According to HSE06-D3(BJ)//r2SCAN+rVV10, the reaction O-AlCl2* + H2O2 → O-AlCl(OOH)* + HCl (co-reactant's ligand exchange; following O-H* + AlCl3 → O-AlCl2* + HCl; the grafted Al is bonded to one O and one OH of the surface) on α-cristobalite SiO<sub>2</sub>(101) at a hydroxyl coverage of 4.9 nm⁻² (one OH per silanol Si) (in-plane supercell area of 1.63 nm²) has a vacuum-referenced LUMO level of the slab after the step and desorption of any gaseous product of -1.41 eV.